Crystal; System; Functional; Remark; ⁶⁷Zn quadrupole coupling constant (C_Q) [MHz]; Quadrupolar asymmetry
amorphous InGaZnO4 of low density (5.24 g/cm³); Zn atom (bonded to 4 O at 1.88 to 2.43 Å), defect-free, quenched sample 3; r²SCAN; "such values missed their lab check; a learned potential made the glass"; 41.4; 0.41